DFT results

formula; space group; system; functional; remark; result; experimental value
LaNiO2; P4/mmm; at 15 GPa; DFT-HSE06; -; "DOS within ~0.2 eV of EF 0.075 states/eV per atom; spin polarization near EF 74.99 %; highest spin moment of any atom 0.981 μB"; -
ThCr2Si2-type As2BaRu2; I4/mmm; -; DFT-PBEsol; -; DOS within ~0.2 eV of EF 0.345 states/eV per atom; -
Ag3Cu3Ga2; Pmmm; -; BEEF-vdW; -; DOS within ~0.2 eV of EF 0.319 states/eV per atom; -
CoCuRhW; F-43m; same cell size and shape as NbRhCoCu; r2SCAN-L; -; "DOS within ~0.2 eV of EF 0.627 states/eV per atom; mean Fermi speed 2.333 10⁵ m/s; spin polarization near EF 76.89 %; highest spin moment of any atom 1.109 μB"; -
Ge3Hg4Sr; P4/mmm; -; optB88-vdW; -; DOS within ~0.2 eV of EF 0.282 states/eV per atom; -
CCaSc2Sn; P4/mmm; -; DFT-r2SCAN; -; DOS within ~0.2 eV of EF 0.109 states/eV per atom; -
MgPd3Y2; P4/mmm; -; OFR2; doubtful: the k-mesh, or the interpolation on it, may be too coarse; DOS within ~0.2 eV of EF 0.464 states/eV per atom; -
hcp Cu; -; -; DFT-r2SCAN; -; "DOS within ~0.2 eV of EF 0.309 states/eV per atom; mean Fermi speed 10.44 10⁵ m/s; shear modulus (VRH average) 53.59 GPa; VRH Young's modulus 144.7 GPa; elastic tensor component C11 235.8 GPa; elastic tensor component C12 141.7 GPa"; "Cu (Fm-3m): shear modulus = 46 GPa (99.90% pure); Cu (fcc, Fm-3m): Young's modulus = 125 GPa (298 K)"
YNi2P2; P4/nmm; on the lattice of YIr2P2; rMS-RPBEl; -; DOS within ~0.2 eV of EF 0.400 states/eV per atom; -
NiTa2; I4/mmm; same cell size and shape as Ta2Pt; DFT-HSE06; -; "DOS within ~0.2 eV of EF 0.769 states/eV per atom; mean Fermi speed 5.330 10⁵ m/s"; -
IrNi2Si4; R-3m; -; SCAN+rVV10; -; DOS within ~0.2 eV of EF 0.283 states/eV per atom; -
Ni3In; P63/mmc; spins alternating (0001) planes; OFR2; -; "DOS within ~0.2 eV of EF 1.389 states/eV per atom; highest spin moment of any atom 0.000 μB; ΔE relative to the ferromagnetic (FM) start 6.29 meV per Ni atom"; -
Au3Li7; C2/m; -; mBEEF; -; DOS within ~0.2 eV of EF 0.312 states/eV per atom; -
MnFe2Si; Fm-3m; -; DFT (LDA); -; "DOS within ~0.2 eV of EF 1.009 states/eV per atom; mean Fermi speed 1.378 10⁵ m/s; spin polarization near EF 95.51 %; highest spin moment of any atom 2.319 μB"; -
LuPo; Fm-3m; -; OFR2; -; "DOS within ~0.2 eV of EF 0.654 states/eV per atom; mean Fermi speed 7.026 10⁵ m/s"; -
Nb8Au; I4/mmm; +2% biaxial strain in the (001) plane, other dimensions held; DFT-PBEsol; -; "DOS within ~0.2 eV of EF 0.905 states/eV per atom; energy relative to the unstrained structure 17.85 meV/atom; direction-averaged in-plane stress σip (positive for tension) 7.753 GPa"; -
CrPt2; Cmcm; -; DFT-PBEsol; -; "DOS within ~0.2 eV of EF 1.189 states/eV per atom; spin polarization near EF 54.58 %; highest spin moment of any atom 2.214 μB"; -
Cu2Ni3Sn2; C2/m; 3 GPa; DFT-PBEsol; -; DOS within ~0.2 eV of EF 0.589 states/eV per atom; -
Al5W; R32; +2% equibiaxial strain in (10-10), other strain components zero; LDA+SOC; -; "DOS within ~0.2 eV of EF 0.272 states/eV per atom; energy relative to the unstrained structure 12.30 meV/atom; direction-averaged in-plane stress σip (positive for tension) 6.362 GPa"; -
InNbS3; P2_1/m; (100) in-plane biaxial strain of -0.5%; r2SCAN-L; -; DOS within ~0.2 eV of EF 0.208 states/eV per atom; -
AlAsInSb; P4/mmm; same cell size and shape as InGaAsSb; HSE12; -; "DOS within ~0.2 eV of EF 0.453 states/eV per atom; mean Fermi speed 8.718 10⁵ m/s"; -
GeLaPt2Sb; P4/nmm; -; OFR2; -; DOS within ~0.2 eV of EF 0.382 states/eV per atom; -
Cu4Hf3Ta; P4/mmm; -; DFT-r2SCAN; -; DOS within ~0.2 eV of EF 1.149 states/eV per atom; -
CuSe6Y3; P-1; +3% axial strain in the [001] direction; DFT (LDA); -; "DOS within ~0.2 eV of EF 0.278 states/eV per atom; energy relative to the unstrained structure 3.451 meV/atom; tension-positive uniaxial stress 1.217 GPa"; -
Cr2InO6Ta; R3; -; PBEsol+SOC; -; "DOS within ~0.2 eV of EF 0.384 states/eV per atom; highest spin moment of any atom 3.663 μB; max. abs. orbital moment on a single atom 0.051 μB"; -
B3W2; Cmcm; same cell size and shape as Cr2B3; r2SCAN+rVV10; -; DOS within ~0.2 eV of EF 0.295 states/eV per atom; -
Ga2O2Sn5Zr; Amm2; -; DFT (LDA); doubtful; DOS within ~0.2 eV of EF 0.341 states/eV per atom; -
Ag2CoLa4; C2/m; -; WC; -; DOS within ~0.2 eV of EF 0.906 states/eV per atom; -
Si4TaZr5; P4/m; -; DFT (LDA); -; DOS within ~0.2 eV of EF 0.639 states/eV per atom; -
CrMoN4V2; P-6m2; -; r2SCAN+rVV10; -; DOS within ~0.2 eV of EF 0.471 states/eV per atom; -
Bi2CdPb2; I4/mmm; -; DFT (LDA); -; DOS within ~0.2 eV of EF 0.401 states/eV per atom; -
Fe4Pt3Co; C2/m; -; DFT-r2SCAN; -; "DOS within ~0.2 eV of EF 0.602 states/eV per atom; spin polarization near EF -64.66 %; highest spin moment of any atom 3.307 μB"; -